Task: estimate the ωB97M-V/SMD//B3LYP-D4 result for the wet-etch step in which water, with the help of HF(aq), cleaves the B-O bond of B(OH)2-OSi(OH)3 (model cluster for borosilicate glass) (3 further explicit waters, etchant at 1 mol/L, associative path) (remark: this method missed its lab check).
Answer: ΔG‡ component at 25 °C from the electronic energy in vacuum 37.4 kJ/mol, continuum solvation correction ΔΔG_solv to the free-energy barrier at 25 °C -37.5 kJ/mol, ΔZPE‡ at 25 °C -2.7 kJ/mol, thermal enthalpy part of the Gibbs energy barrier at 25 °C -3.2 kJ/mol and −TΔ‡S (25 °C) 61.9 kJ/mol

Task: estimate the r2SCAN+rVV10 result for the reaction In (adatom) + Sb (top layer) → In (top layer) + Sb (adatom) (an adatom's exchange into the top layer) on clean Si(001)-2×1, with its top layer of Sb (2.36 nm² cell) (remark: its electronic state is in doubt).
Answer: ZPE correction to the barrier 0.00 eV and change in the calculated reaction energy on including ZPE 0.01 eV

Task: estimate the scalar-relativistic r2SCAN result for a free pair of neutral zirconium and tin atoms (lowest electronic state found, classical scattering by the repulsive part of the potential, Zr striking Sn at rest, by laboratory energy) (remark: not checked against measurements).
Answer: cross-section for nuclear stopping at an energy of 177 eV 466 eV Å², cross-section for nuclear stopping at an energy of 531 eV 869 eV Å², cross-section for nuclear stopping at an energy of 1768 eV 1610 eV Å² and cross-section for nuclear stopping at an energy of 5305 eV 2590 eV Å²

Q: What does r2SCAN+rVV10 give for interstitial Te inside the layer in free-standing monolayer 2H-WTe2?
A: The thermodynamically stable charge state with the Fermi level at mid-gap is 0.00 e.

Task: estimate the RPBE on rescaled r2SCAN geometries result for NbP in I41md (remark: not checked against measurements).
Answer: area-normalized bulk ballistic conductance G_bal/A along [100] at 300 K 0.0620 ×10¹⁵ S/m²

Q: What does rev-vdW-DF2 give for an ordered monolayer of C6H6O (R-OH → RO* + H*, R = phenyl, H* on a surface anion) on bare Cu2O(111) (3.23 molecules per nm², 1 per cell) (remark: this kind of calculation missed its lab check; a non-stoichiometric surface may be more stable; includes a rearrangement of the surface)?
A: The d_SAM (top uncoated-surface atom to top adsorbate atom, excl. H) is 3.5 Å.

Q: What does ωB97M-V//ωB97X-D3(BJ) give for the gas-phase dissociative ionization e⁻ + B(CH2Ph)Cl2 → B(CH2Ph)Cl + Cl⁺ + 2 e⁻ (remark: not checked against measurements)?
A: The thermochemical threshold E_th(0 K) is 18.28 eV.

Q: What does PBEsol give for Ce-doped t-ZrO2 (P42/nmc, 6.25% Ce on cation sites) (clamped to the polar phase's (111) plane at +3% biaxial strain, in its own lowest orientation, one quasi-random Zr30Ce2O64 cell) (remark: not checked against measurements; the tetragonal cell is distorted, and is tetragonal only on average)?
A: The pseudocubic short-axis length is 5.127 Å, the intermediate pseudocubic lattice parameter is 5.167 Å and the longest pseudocubic axis is 5.268 Å.

Task: estimate the harmonic transition-state theory on rev-vdW-DF2 result for the reaction AlH2(Me-amd)* → AlH2* + Me-amd* on Al-terminated θ-CuAl2(001) (Me-amd: N,N'-dimethylacetamidinate) (remark: this method missed its lab check on barriers; DFT didn't follow the whole path).
Answer: log10 k_f(200 °C) in s⁻¹ 6.7, log10 k_f(300 °C) in s⁻¹ 8.1, log10 k_f(400 °C) in s⁻¹ 9.1, common logarithm of the rate constant of the back reaction in s⁻¹ per site, at 300 °C and unit coverages 8.1 and log₁₀ of the surface reaction probability per collision from the gas phase at 300 °C 0.0

Task: estimate the PBEsol result for Cl randomly substituted for C in TiC in Fm-3m (5.8 per 100 lattice sites, or 12% of the C sites).
Answer: r.m.s. atomic displacement √⟨u²⟩ relative to the lattice sites 0.14 Å and largest principal strain against the perfect crystal at equal volume (in any cell, uncertain by up to 2 points) 0.4 %

Task: estimate the r²SCAN result for ZrO2:Ge (Pca2₁, Ge on 6.25% of cation sites) ((001) film at -3% biaxial strain, one quasi-random Zr30Ge2O64 cell, single domain, axis 1 the long one and 3 along the polarization as counted from fluorite) (remark: not checked against measurements).
Answer: piezoelectric coefficient e33 -0.73 C m⁻², piezoelectric coefficient e31 -1.32 C m⁻², piezoelectric coefficient e32 -2.46 C m⁻², piezoelectric coefficient e15 -0.11 C m⁻² and piezoelectric coefficient e24 0.97 C m⁻²

Task: estimate the ωB97M-V/C-PCM//B3LYP-D4 result for aqueous-phase Ge–H bond breaking induced by OH⁻ in the GeH(SiH3)(OH)–H cluster representing SiGe (3 further explicit waters, etchant at 1 mol/L, associative path) (remark: this method missed its lab check).
Answer: Gibbs free energy of the reactant complex relative to the separated reactants at 25 °C 9.2 kJ/mol, relative Gibbs energy of TS1 (Ge-O bond forming and H transfer, 25 °C, separated reactants taken as zero) 36.7 kJ/mol, ΔG of the first intermediate (adduct) vs. separated reactants at 25 °C 25.8 kJ/mol, ΔG of the second intermediate vs. separated reactants (bond broken, new group bound to the center, 25 °C) 82.8 kJ/mol, ΔG(TS3, H transfer) vs. separated reactants at 25 °C 83.3 kJ/mol and ΔG(separated reactants → product complex) at 25 °C 7.2 kJ/mol

Q: What does a collision-limit estimate on ωB97M-V//PBE0-D3(BJ) give for the gas-phase reaction AlCl2(NCO) → AlCl2 + NCO (remark: not checked against measurements)?
A: The maximum possible log10 k∞ at 200 °C, k∞ in s⁻¹ is -37.3, the maximum possible log10 k∞ at 300 °C, k∞ in s⁻¹ is -27.5 and the maximum possible log10 k∞ at 400 °C, k∞ in s⁻¹ is -20.7.

Task: estimate the HSE06 on r2SCAN geometries result for an O atom (bonded to 2 In and 2 Zn; 2.72 Å from the defect) at interstitial H (charge -1; as a hydroxyl; nearest metals Zn at 2.3 Å, Zn at 2.3 Å, Zn at 2.5 Å, In at 2.7 Å and In at 3.1 Å) in amorphous multicomponent oxide with In, Ga and Zn cations in a mole ratio of 4:2:3 (remark: such values missed their lab check; a learned potential made the glass; it may ionize in a larger cell; metals trap two of the electrons, and in HSE06 such forms are almost never as stable as charge +1; the sign means little, as η is near 1).
Answer: ¹⁷O quadrupole coupling constant (C_Q) 2.21 MHz

Task: estimate the r²SCAN result for an O atom (bonded to 3 In; 3.49 Å from the defect) at interstitial H (charge -1; as H on metal; nearest metals Ga at 1.7 Å, Zn at 1.8 Å, Zn at 2.6 Å, In at 3.0 Å and Ga at 3.1 Å) in amorphous phase of InGaZnO4 (270 K/ps quench) (remark: such values missed their lab check; a learned potential made the glass; usually not the lowest form at this charge).
Answer: ¹⁷O quadrupole coupling constant (C_Q) 4.33 MHz and electric field gradient asymmetry parameter 0.74

Task: estimate the r2SCAN+rVV10 result for the ligand transfer Cl* + Hacac → acac* + HCl, which hands acac to a top Cu atom (originally bonded to 3 Cl) on CuCl (110) surface (1.60 nm² cell) (remark: the whole slab distorted, so it may not be the real surface).
Answer: zero-point energy correction to the activation barrier, relative to the adsorbed state -0.16 eV, zero-point correction to the apparent activation barrier, measured from the separated reactants -0.14 eV and ZPE correction to the adsorption energy before reaction 0.03 eV

Task: estimate the r2SCAN+rVV10 result for a free-standing (010) film of 6 cation layers cut from brookite (Pbca) TiO2 (indexed on a 9.2 × 5.4 × 5.1 Å cell, bare) (remark: not checked against measurements; the k-mesh can miss a band edge).
Answer: depth of the bulk conduction band minimum below the mean vacuum level of the two faces 4.72 eV

Q: What does PW6B95-D3(BJ)//ωB97X-D3(BJ) give for the reactant-side complex (gas-phase protolysis, RhCl(PF3)2 + CH3OH → Rh(CH3O)(PF3)2 + HCl) (singlet) (remark: not checked against measurements)?
A: The 298 K enthalpy referenced to the isolated reactants is -106.4 kJ/mol.

Q: What does LDA give for layered hexagonal (held flat) AlN with Sc on 8.33% of the cation sites (clamped to the wurtzite phase's (0001) plane at +3% biaxial strain, one quasi-random Al44Sc4N48 cell) (remark: not checked against measurements)?
A: The relative energy with respect to the wurtzite film is 133.1 meV per formula unit.

Task: estimate the PBEsol ΔSCF on r2SCAN+rVV10 geometries result for an Ir atom (bonded to H and 9 C) of intact adsorbed (1,3-cyclohexadiene)(methylcyclopentadienyl)iridium on p(2×2)-O/Ir(111) (0.25 ML, fcc hollow) (coverage 0.98 per nm²) (remark: not checked against measurements; less sure for a transition metal in a compound).
Answer: core-level Ir 4f7/2 binding-energy shift (relative to Ir bonded to 9 C in gaseous Ir(MeCp)(chd), after adding the adsorbate-free surface's work function) 0.92 eV

Task: estimate the PBE0-D3(BJ)//ωB97X-D3(BJ) result for the gas-phase dissociative electron attachment e⁻ + Si(OH)3(OMe) → Si(OH)2(OMe)⁻ + OH (remark: not checked against measurements).
Answer: thermochemical threshold E_th(0 K) 4.38 eV

Task: estimate the DD-PBE0 on HSE06 geometries result for the H_i–H_i pair in alpha-quartz SiO2 in P3221 (charge -1, spin 1/2, about C2 symmetry, nucleus: Si with 4 O at 1.58 to 1.63 Å, 2.71 Å from the atom with the most spin, mean of 2 alike) (remark: this charge is never the stable one; the isotropic part lacks core polarization).
Answer: Si-29 contact hyperfine constant -1.61 MHz and anisotropic ²⁹Si hyperfine constant b (A∥ = a + 2b) -0.38 MHz

Task: estimate the HSE06 on r2SCAN geometries result for a Zn atom (bonded to 5 O; to 4 O without the defect; 2.99 Å from the defect) at an O vacancy (charge +2; the missing O was bonded to 2 In and 1 Ga; nearest metals In at 2.2 Å, Ga at 2.7 Å, Zn at 2.7 Å, In at 2.7 Å and Zn at 3.0 Å) in amorphous multicomponent oxide with In, Ga and Zn cations in a mole ratio of 2:1:1 (remark: such values missed their lab check; a learned potential made the glass).
Answer: zinc-67 quadrupolar coupling C_Q 22.9 MHz

Task: estimate the r2SCAN+rVV10 result for tetrakis(dimethylamido)zirconium adsorbed on bare Co(0001) surface (0.84 nm² cell) (remark: crowded by its periodic images).
Answer: nearest-neighbor distance from the molecule's N to surface Co 2.01 Å, nearest-neighbor distance from the molecule's Zr to surface Co 2.90 Å, percentage elongation of the most stretched Zr-N bond of the adsorbate 13 % and Q_Bader(adsorbate) -0.02 e

Task: estimate the DD-PBE0 on HSE06 geometries result for the point defect W_i in monoclinic HfO2 (charge -3, spin 1/2, about C1 symmetry) (remark: this charge is never the stable one).
Answer: total spin population on the Hf atoms 0.22 electrons, total spin population on the O atoms 0.33 electrons and total spin population on the W atoms 0.45 electrons

Q: What does HSE06 give for the point defect W_i in 4H-SiC (4H polytype, neutral) (remark: from a small supercell, whose images affect the defect strongly)?
A: The on-site force constant of W along the softest direction is 28.3 eV/Å², the W self-force constant in the principal direction of intermediate stiffness is 53.9 eV/Å² and the on-site spring constant k_max of tungsten in the direction of greatest stiffness is 53.9 eV/Å².

Q: What does r2SCAN+rVV10 on rescaled rev-vdW-DF2 geometries give for substitutional Hf at a site 4.4 Å below the W(110) surface (remark: the same calculation in rev-vdW-DF2 missed its lab check on pure metals)?
A: The energy to replace one tungsten atom with hafnium using the elemental solids as reservoirs is -0.29 eV.

Task: estimate the r2SCAN+rVV10 result for a single Ag adatom on free-standing pristine monolayer h-BN under 4% biaxial tensile strain (where it lands, in a periodic sheet of 72 atoms).
Answer: HOMO level, with the atom-side vacuum level as zero -4.51 eV and LUMO energy relative to the vacuum level on the atom's side -3.26 eV

Task: estimate the r²SCAN result for a free-standing 0.59 nm diameter [111] nanowire of PtAl in P213 (16 atoms per repeat, as Al8Pt8) (remark: partly reconstructed from the ideal cut).
Answer: average change in bond distances from the unrelaxed bulk cut to the optimized geometry 6.5 % and largest center-to-center distance between atoms across the nanowire 4.9 Å

Task: estimate the r2SCAN+rVV10 result for the Mo/o-HfO2/Mo stack in short circuit ((001)-oriented Pca2_1 film, (110)-oriented metal) (6 cation planes thick, bcc Mo strained to fit the film, abrupt single-domain model, polarization counted from cubic fluorite) (remark: not checked against measurements).
Answer: min. principal electrode strain for lattice matching to the film (tensile > 0) 0.3 % and upper principal value of the electrode's lattice-mismatch strain when fitted to the film (positive if stretched) 2.1 %

Task: estimate the CCSD(T)//ωB97X-D3(BJ) result for the C2H4⁺ + AlBr3 + 2e⁻ fragmentation channel of gas-phase AlBr3(C2H4) under electron impact (remark: not checked against measurements).
Answer: thermochemical threshold E_th(0 K) 10.94 eV

Q: What does r2SCAN+rVV10 give for wurtzite-structure Al0.75Sc0.25N with 8.33% of its cation sites occupied by Ga ((0001) film at 0% biaxial strain, one quasi-random Al32Sc12Ga4N48 cell, lowest unconstrained path found for polarization reversal in 48 formula units)?
A: The average volume per cation in the transition-state structure is 22.79 Å3, the transition-state c/a ratio is 1.571 and the computed bandgap energy (at the transition state) is 3.23 eV.